Calculated properties

trigonal TaWAl₁₀ [P312], uniaxial strain ∥ [112̄0]: +1.2%; SevenNet-l3i5 (machine-learned potential); energy relative to the unstrained cell 0.661 meV/atom; uniaxial stress, positive in tension 1.109 GPa
monoclinic ordered GeS₀.₅Te₀.₅ [Cm], uniaxially strained by +2.4% along [100], zero transverse strain; PBE (remark: doubtful); hole mass (harmonic mean over directions) 0.325 m_e
half-Heusler yttrium platinum bismuthide, uniaxial strain ∥ [001]: +1.6%; PW91; volume 26 Å³/atom
NiAl2 [Fm-3m]; PBEsol; volume 15 Å³/atom
As2Te3, sheet, +0.8% biaxial strain in its plane; PBEsol; mean distance to the nearest neighbour 2.718 Å; height between the outermost atoms 5.954 Å; shortest distance from Te to its first shell of neighbours 2.637 Å; longest distance from Te to its first shell of neighbours 3.210 Å
TiNbC2 [R-3m]; MACE-MPA-0 (machine-learned potential); volume 11 Å³/atom
hexagonal MoPBr [P6̄m2], under an applied pressure of 3 GPa; r²SCAN+rVV10; density of states within about 0.2 eV of the Fermi level 0.815 states/eV per atom
rock-salt NbC [Fm-3m]; PBE; elastic constant C44 173.9 GPa; Poisson's ratio (Hill average) 0.220; longitudinal speed of sound in a polycrystal 8.687 km/s; transverse speed of sound in a polycrystal 5.204 km/s; elastic Debye temperature 762.1 K; vs expt.: C44 150 GPa (rock salt, single crystal), Poisson's ratio 0.21 (fcc), Debye temperature 742 K (from elastic constants, per gram-atom basis, average or preferred value)
rhombohedral B₆N₅As [R32]; GFN1-xTB (tight binding); mean electron mass 0.85 m_e
orthorhombic ordered Si₀.₅Ge₀.₅ [Pmma]; PET-MAD-S 1.6 (machine-learned potential); volume 21 Å³/atom
cubic Sr₂ScReO₆ [Fm3̄m], (001) plane strained biaxially by +0.75%; SevenNet-l3i5 (machine-learned potential); energy relative to the unstrained cell 1.376 meV/atom; mean in-plane stress, positive in tension 2.188 GPa
monoclinic SnSi₃CGe₃ [Cm], uniaxial strain ∥ [010]: +1.5%; HSE06; computed band gap 0.0 eV
rhombohedral PbSiCSn [R3m], under an applied pressure of 1.5 GPa; LDA; volume 20 Å³/atom
monoclinic TiTaNbN₃ [C2]; PBE; density of states within about 0.4 eV of the Fermi level 0.437 states/eV per atom
monoclinic WGeSi₂O₈ [C2/m], uniaxially strained by +1% along [010], zero transverse strain; PBEsol; mean distance to the nearest neighbour 1.831 Å; shortest distance from W to its first shell of neighbours 1.964 Å; longest distance from W to its first shell of neighbours 1.980 Å
Na2TaNbO6 [R3], -1.5% biaxial strain in the (0001) plane; PBE; lattice constant a 5.460 Å; lattice constant c 13.98 Å; density 5.737 g/cm³; mean distance to the nearest neighbour 2.005 Å; shortest distance from Ta to its first shell of neighbours 1.913 Å; longest distance from Ta to its first shell of neighbours 2.091 Å
Hf2Ti2CN3 [R-3m]; r2SCAN; volume 11 Å³/atom
hexagonal Y₂ZrN₂S₂ [P6̄m2]; revPBE; mean electron mass 0.69 m_e
BaSrTi2O6 [Amm2], +3% biaxial strain in the (001) plane; LDA; lowest optical phonon at the zone centre (negative if imaginary) -220.3 cm⁻¹; mean electronic relative permittivity 6.253; long-wavelength refractive index (mean over directions) 2.501; vs expt.: Ba0.5Sr0.5TiO3 (alloy, Pm-3m): electronic permittivity 5.72 (298 K, square of refractive index, film deposited at 40% OMR, refractive index squared), refractive index 1.97 (film, at 800 nm)
rhombohedral hafnium nitride chloride (HfNCl) [R3̄m]; PET-MAD-S 1.6+D3(BJ) (machine-learned potential); volume 17 Å³/atom
tetragonal La₂FeCoSi₂ [P4̄m2]; PBE; elastic constant C33 46.95 GPa; elastic constant C44 27.83 GPa
tetragonal ordered Sr₀.₅Ca₀.₅CuO₂ [P4/mmm], (110) plane strained biaxially by -1%; PBEsol; computed band gap 0.0 eV
trigonal HgSiNP [P3m1], uniaxial strain ∥ [112̄0]: +0.75%; PBEsol (remark: doubtful: the gap is so narrow that the bands may be crossed or inverted); computed band gap 0.0 eV
YSc2InN4 [I-4m2], -1.6% uniaxial strain along [110]; PET-OMat-S (machine-learned potential); volume 13 Å³/atom